DFT results

Crystal  Theory  Result
AgAlO$_{2}$ (11-20) (P6$_{3}$/mmc) on a BiVO$_{4}$ (110) (C2/c) substrate  r2SCAN+rVV10 with HSE06 band edges  VBO (AgAlO$_{2}$ − BiVO$_{4}$) 0.625 eV; CBO (AgAlO$_{2}$ − BiVO$_{4}$) 0.363 eV
MgMoN$_{2}$ (0001) (P6$_{3}$/mmc)/RbBr (100) (Fm-3m) junction  r2SCAN+rVV10  work per unit area to separate the interface into two free surfaces 0.428 J m⁻²; minimum interfacial distance 2.59 Å; interface dipole 2.31 eV